Calculated properties

[r2SCAN] MnHgSeTe (P3m1) (remark: not the ground state): E_form = -0.5 eV per atom
[HSE06] ilmenite-type ZnTiO3 (R-3): E_form = -2.5 eV per atom [experiment: formation enthalpy = -309.1 kcal/mol (298 K)]
[PET-OMat-S (machine-learned potential)] ZrTi5W2Zn4 (I4/mmm): E_form = -0.2 eV per atom
[r2SCAN] YAuNiGe2 (I-4m2): E_form = -0.6 eV per atom
[r2SCAN] NaSrInF6 (P312): E_form = -3.3 eV per atom
[LDA] AlB3P2As2 (P3m1): E_form = -0.1 eV per atom
[SCAN+rVV10] Mg2CdZn3Te6 (P3m1): E_form = -0.6 eV per atom
[rev-vdW-DF2] AlSc2In2N5 (Imm2) (remark: doubtful: it includes the strain energy of another functional's geometry): E_form = -1.0 eV per atom
[LDA] YNaS2 (P2/m): E_form = -1.9 eV per atom
[HSE06] Hf2SnS3Te3 (P3m1) (remark: doubtful: it includes the strain energy of another functional's geometry): E_form = -0.9 eV per atom
[revTPSS] ordered AlAs0.5Sb0.5 (C222): E_form = -0.3 eV per atom
[PET-OMat-S (machine-learned potential)] CsRb3AuBr3 (Amm2): E_form = -1.5 eV per atom
[HSE06+D3(BJ)] Bi3AsS2Se4 (Cm): E_form = -0.4 eV per atom
[r2SCAN+SOC] Li3ClIBr (Cc): E_form = -1.8 eV per atom
[r2SCAN] CuIrSnS4 (Imma): E_form = -0.6 eV per atom
[optB88-vdW] Rb2NaInBr4 (P2/m): E_form = -1.7 eV per atom
[LDA] YTiCu (P4/nmm) (remark: doubtful: it includes the strain energy of another functional's geometry): E_form = -0.1 eV per atom
[r2SCAN] GeS2 (Pna2_1): E_form = -0.4 eV per atom [experiment: GeS2 (phase not stated): formation enthalpy = -0.4332 eV/atom (298 K)]
[LDA] HgZn3SeTe3 (Amm2) (remark: doubtful: it includes the strain energy of another functional's geometry): E_form = -0.3 eV per atom
[PET-MAD-S 1.6 (machine-learned potential)] Li4MgZn3As4 (P-43m): E_form = -0.7 eV per atom
[SevenNet-l3i5 (machine-learned potential)] InGa3AlN5 (R3m): E_form = -0.5 eV per atom
[PBEsol] HfWNbC3 (I4mm): E_form = -0.5 eV per atom
[PBEsol] Ag2HgSiTe4 (Pmn21): E_form = -0.1 eV per atom
[r2SCAN+rVV10] PtSeBr2 (P2_1/m): E_form = -0.5 eV per atom